DFT results

[PBEsol ΔSCF on r2SCAN geometries] amorphous Al2O3 MIM capacitor with W(110) electrodes, Al atom (bonded to 6 O at 1.82 to 2.19 Å; 3.3 Å into the amorphous Al2O3 from the electrode's outer plane) in a stack (remark: atoms' shifts narrowly missed their lab check; one small model of the interface; the stack has a lower, rebuilt form; the oxide's binding energies are probably too high): XPS binding energy of Al 2p with respect to the Fermi level, calibrated to a single experimental line = 75.33 eV
[r2SCAN ΔSCF] amorphous Al2O3 sandwiched between TiN(001) electrodes, Al atom (bonded to 4 O at 1.79 to 1.82 Å; 2.7 Å into the amorphous Al2O3 from the electrode's outer plane) in a stack (remark: atoms' shifts narrowly missed their lab check; one small model of the interface; the stack has a lower, rebuilt form; the oxide's binding energies are probably too high): XPS binding energy of Al 2p with respect to the Fermi level, calibrated to a single experimental line = 76.10 eV